First-principles data

Formula, Space group, System, Method, Result, measured
ScCo, "Pm-3m, no. 221", "(110) slab, 10.9 Å thick", PBEsol, largest spin moment on one atom 0.000 μB, -
YMn2Si2, "I4/mmm, no. 139", -, HSE06, density of states within about 0.4 eV of the Fermi level 0.263 states/eV per atom; spin polarisation near the Fermi level -27.39 %; largest spin moment on one atom 4.062 μB, ordered moment = 2.4 μB (for Mn)
SrCaNI, "P-6m2, no. 187", "neutral I vacancy (next to 6 Sr), 32-atom cell, chemical potentials of the pure elements", r²SCAN, defect formation energy 3.62 eV, -
Zr2CoGe, "P2_1/m, no. 11", "(010) slab, 11.2 Å thick", HSE06, density of states within about 0.2 eV of the Fermi level 0.575 states/eV per atom, -